Calculated properties

Crystal  System  Method  Remark  Result
gaseous Ru(allyl)Br(CO)3  name: (allyl)bromotricarbonylruthenium  G0W0@ωB97X-D3(BJ)//ωB97X-D3(BJ)  not checked against measurements  BE of occupied level 1 (levels counted from the highest, degeneracies grouped) 9.0 eV; BE of occupied level 2 (levels counted from the highest, degeneracies grouped) 9.8 eV; BE of occupied level 3 (levels counted from the highest, degeneracies grouped) 9.9 eV; BE of occupied level 4 (levels counted from the highest, degeneracies grouped) 10.0 eV; BE of occupied level 5 (levels counted from the highest, degeneracies grouped) 10.7 eV; BE of occupied level 6 (levels counted from the highest, degeneracies grouped) 12.0 eV
gaseous Ti(SiMe3)(OMe)3  name: trimethoxo(trimethylsilyl)titanium  G0W0@ωB97X-D3(BJ)//ωB97X-D3(BJ)  not checked against measurements  BE of occupied level 1 (levels counted from the highest, degeneracies grouped) 7.7 eV; BE of occupied level 2 (levels counted from the highest, degeneracies grouped) 10.2 eV; BE of occupied level 3 (levels counted from the highest, degeneracies grouped) 10.3 eV; BE of occupied level 4 (levels counted from the highest, degeneracies grouped) 10.6 eV; BE of occupied level 5 (levels counted from the highest, degeneracies grouped) 10.8 eV; BE of occupied level 6 (levels counted from the highest, degeneracies grouped) 11.1 eV
gaseous La(OEt)3  name: triethoxolanthanum  G0W0@ωB97X-D3(BJ)//ωB97X-D3(BJ)  not checked against measurements  BE of occupied level 1 (levels counted from the highest, degeneracies grouped) 9.3 eV; BE of occupied level 2 (levels counted from the highest, degeneracies grouped) 9.6 eV; BE of occupied level 3 (levels counted from the highest, degeneracies grouped) 9.7 eV; BE of occupied level 4 (levels counted from the highest, degeneracies grouped) 12.7 eV; BE of occupied level 5 (levels counted from the highest, degeneracies grouped) 13.0 eV; BE of occupied level 6 (levels counted from the highest, degeneracies grouped) 13.4 eV
gaseous B(SiH3)2  name: bis(silyl)boron  G0W0@ωB97X-D3(BJ)//ωB97X-D3(BJ)  not checked against measurements  BE of occupied level 1 (levels counted from the highest, degeneracies grouped) 7.8 eV; BE of occupied level 2 (levels counted from the highest, degeneracies grouped) 10.9 eV; BE of occupied level 3 (levels counted from the highest, degeneracies grouped) 11.2 eV; BE of occupied level 4 (levels counted from the highest, degeneracies grouped) 12.6 eV; BE of occupied level 5 (levels counted from the highest, degeneracies grouped) 12.9 eV; BE of occupied level 6 (levels counted from the highest, degeneracies grouped) 13.9 eV
gaseous MoSF4  name: tetrafluorosulfidomolybdenum  G0W0@ωB97X-D3(BJ)//ωB97X-D3(BJ)  not checked against measurements  BE of occupied level 1 (levels counted from the highest, degeneracies grouped) 12.1 eV; BE of occupied level 2 (levels counted from the highest, degeneracies grouped) 13.6 eV; BE of occupied level 3 (levels counted from the highest, degeneracies grouped) 14.4 eV; BE of occupied level 4 (levels counted from the highest, degeneracies grouped) 15.1 eV; BE of occupied level 5 (levels counted from the highest, degeneracies grouped) 15.5 eV; BE of occupied level 6 (levels counted from the highest, degeneracies grouped) 16.1 eV
gaseous GaMe2F  name: fluorodimethylgallium  G0W0@ωB97X-D3(BJ)//ωB97X-D3(BJ)  -  BE of occupied level 1 (levels counted from the highest, degeneracies grouped) 10.5 eV
gaseous AlH2F  name: fluorodihydridoaluminium  G0W0@ωB97X-D3(BJ)//ωB97X-D3(BJ)  -  BE of occupied level 1 (levels counted from the highest, degeneracies grouped) 11.9 eV
gaseous PH2(tBu)  name: (tert-butyl)phosphine  G0W0@ωB97X-D3(BJ)//ωB97X-D3(BJ)  -  BE of occupied level 1 (levels counted from the highest, degeneracies grouped) 9.4 eV; BE of occupied level 2 (levels counted from the highest, degeneracies grouped) 11.2 eV; BE of occupied level 3 (levels counted from the highest, degeneracies grouped) 12.1 eV; BE of occupied level 4 (levels counted from the highest, degeneracies grouped) 12.9 eV; BE of occupied level 5 (levels counted from the highest, degeneracies grouped) 13.3 eV; BE of occupied level 6 (levels counted from the highest, degeneracies grouped) 14.1 eV
gaseous AlMe(OMe)  name: methoxo(methyl)aluminium  G0W0@ωB97X-D3(BJ)//ωB97X-D3(BJ)  not checked against measurements  BE of occupied level 1 (levels counted from the highest, degeneracies grouped) 7.6 eV; BE of occupied level 2 (levels counted from the highest, degeneracies grouped) 10.8 eV; BE of occupied level 3 (levels counted from the highest, degeneracies grouped) 11.2 eV; BE of occupied level 4 (levels counted from the highest, degeneracies grouped) 11.2 eV; BE of occupied level 5 (levels counted from the highest, degeneracies grouped) 11.9 eV; BE of occupied level 6 (levels counted from the highest, degeneracies grouped) 14.0 eV
gaseous CF3CHF  name: 1,2,2,2-tetrafluoroethyl radical  G0W0@ωB97X-D3(BJ)//ωB97X-D3(BJ)  not checked against measurements  BE of occupied level 1 (levels counted from the highest, degeneracies grouped) 10.4 eV; BE of occupied level 2 (levels counted from the highest, degeneracies grouped) 14.4 eV; BE of occupied level 3 (levels counted from the highest, degeneracies grouped) 15.6 eV; BE of occupied level 4 (levels counted from the highest, degeneracies grouped) 16.1 eV; BE of occupied level 5 (levels counted from the highest, degeneracies grouped) 16.8 eV; BE of occupied level 6 (levels counted from the highest, degeneracies grouped) 17.3 eV
gaseous BHF  name: fluorohydridoboron  G0W0@ωB97X-D3(BJ)//ωB97X-D3(BJ)  not checked against measurements  BE of occupied level 1 (levels counted from the highest, degeneracies grouped) 9.3 eV; BE of occupied level 2 (levels counted from the highest, degeneracies grouped) 15.0 eV; BE of occupied level 3 (levels counted from the highest, degeneracies grouped) 15.9 eV; BE of occupied level 4 (levels counted from the highest, degeneracies grouped) 17.3 eV; BE of occupied level 5 (levels counted from the highest, degeneracies grouped) 17.3 eV; BE of occupied level 6 (levels counted from the highest, degeneracies grouped) 17.9 eV
gaseous YF2  name: yttrium difluoride  G0W0@ωB97X-D3(BJ)//ωB97X-D3(BJ)  not checked against measurements  BE of occupied level 1 (levels counted from the highest, degeneracies grouped) 6.6 eV; BE of occupied level 2 (levels counted from the highest, degeneracies grouped) 13.9 eV; BE of occupied level 3 (levels counted from the highest, degeneracies grouped) 14.1 eV; BE of occupied level 4 (levels counted from the highest, degeneracies grouped) 14.6 eV; BE of occupied level 5 (levels counted from the highest, degeneracies grouped) 31.8 eV; BE of occupied level 6 (levels counted from the highest, degeneracies grouped) 32.8 eV